DFT results

| Crystal | Case | Functional | Remark | d(Si–I) [angstrom] | Si(adsorbate)-O(surface) bond distance [angstrom] | Si(adsorbate)-Ru(surface) bond distance [angstrom] | Height along the surface normal, measured from the adsorbate-free slab's topmost heavy atom [angstrom] |
|---|---|---|---|---|---|---|---|
| 0.25 ML O(hcp)/Ru(0001)-(2×2) | Si atom (in ISi; bonded to I, and to O and Ru of the surface) of reacted SiI4 (split into ISi (on O and Ru) and 3 × I (on Ru)), coverage 0.99 per nm² | r²SCAN+rVV10 | other products may be lower | 2.48 | 1.60 | 2.31 | 0.8 |